A Zn atom (bonded to 4 O; 2.48 Å from the defect) at interstitial H (charge +1; as a hydroxyl; nearest metals Zn at 2.4 Å, Zn at 2.5 Å, Zn at 2.5 Å, In at 2.7 Å and Ga at 2.9 Å) in a-InGaZnO<sub>4</sub> was studied in r²SCAN (remark: such values missed their lab check; a learned potential made the glass), where its zinc-67 quadrupolar coupling C_Q equals -25.7 MHz and its asymmetry η<sub>Q</sub> of the quadrupole coupling tensor equals 0.34. Within HSE06 on r2SCAN geometries, a Zn atom (bonded to 4 O at 1.99 to 2.03 Å) in a-In-Zn-O (cation ratio In:Zn = 1:3) (undefected host, quenched structure no. 4) (remark: such values missed their lab check; a learned potential made the glass) is found to have a zinc-67 quadrupolar coupling C_Q of -11.2 MHz.